Simulation summary

compound  space group  system  method  remark  result
Fe2AgAl3  P4/mmm  -  GGA-PBEsol  without LO-TO splitting  highest phonon wavenumber at q = 0 (without LO–TO splitting) 345 cm^-1
Y3RhPd2In2Sn  Cm  point defect Vac_Y⁰ (site 2 of 2), cell size N_atoms = 27  MGGAC  -  mean density of states in a window of roughly ±0.4 eV centred on E_F 0.627 states/eV per atom
LaNiGe2 (001) surface  Pnma  5.2 Å thick  GGA-PBEsol  -  theoretical band-gap energy 0.00 eV
TiCoAgAl  P4mm  (110) surface, 8.0 Å film  HSE  -  theoretical band-gap energy 0.00 eV
HfTaSi (100) surface  P4/nmm  9.5 Å thick  LDA  -  electron work function 3.98 eV
WCo8 (001) surface  I4/mmm  5.2 Å thick  GGA-PBEsol  -  γ_surf 3.23 J m-2
post-perovskite calcium iridate  -  point defect Sb_Ir, 1 out of 6  r²SCAN  doubtful  ΔE_sub -2.36 eV
RuAgO4  I4_1/a  -  OFR2  -  mean atomic volume 12.5 Å³ per atom
Ag2Zn5Al  I4/mmm  point defect Vac_Zn⁰ (next to 4 Ag and 8 Zn), pure-element reservoirs, 32-atom supercell  PET-OMAD-S (machine-learned potential)  -  E_form 0.53 eV
reidite (ZrSiO4)  I41/a  Ag substituting for Si, 1 in 4  GGA-PBEsol  -  net μ_spin per cell 1 μ_B; highest spin moment of any atom 0.269 μ_B
Ag3In  C2/m  point defect Cd_In, 1 out of 8  PBEsol+D3(BJ)  doubtful: it includes the strain energy of another functional's geometry  ΔE_sub 0.04 eV
CrAu12Ag3  P4/mmm  point defect Vac_Ag⁰ (site 1 of 2), pure-element reservoirs, 32-atom supercell  PET-OMat-S (machine-learned potential)  -  E_form 0.55 eV
TiPd3Zn2  P4/mmm  point defect Vac_Ti⁰, cell size N_atoms = 24  r²SCAN  -  average outward displacement of the defect's nearest neighbors -0.054 angstrom; largest displacement of a host atom 0.097 angstrom
Ti3CuZn2  P4/mmm  (110) surface, 3.9 Å film  r²SCAN+D3(BJ)  -  mean density of states in a window of roughly ±0.2 eV centred on E_F 1.865 states/eV per atom
K2CdGeO4  I-4  -  SevenNet-0 (machine-learned potential)  doubtful: it relaxed to a cell whose proportions differ from the given one's by over 8%; without LO-TO splitting  highest phonon wavenumber at q = 0 (without LO–TO splitting) 698 cm^-1
SrPdCuGe2  I-4m2  point defect Sn_Ge, 1 out of 10  GGA-PBEsol  -  mean density of states in a window of roughly ±0.4 eV centred on E_F 0.438 states/eV per atom